rhodium silicide (RhSi) [Pnma], Ar in an interstitial position, Ar kicks one Si atom off its site and occupies it, Ar pressure of 1 bar, assuming no compound formation
functional: PBEsol on rescaled r2SCAN geometries
remark: not checked against measurements; the small cell strains the interstitial, raising its energy
log₁₀ solubility of Ar (Ar/host atomic ratio) at 100 °C: -129.5
log₁₀ solubility of Ar (Ar/host atomic ratio) at 400 °C: -75.0
log₁₀ solubility of Ar (Ar/host atomic ratio) at 800 °C: -49.7